Simulation summary

Within HSE06, C11H15N5S (P-1) is found to have a computed bandgap energy of 4.08 eV.
lithium protactinium tin chloride (Li2PaSnCl8) (P-1) was studied in HSE06, where its computed bandgap energy equals 3.30 eV.
the Mg-Rh-Zn-In compound Mg3Rh2ZnIn3 (P-62m) was studied in r2SCAN, where its computed bandgap energy equals 0.00 eV.
Within r2SCAN, Gd2WO6 (C2/c) is found to have a computed bandgap energy of 3.04 eV.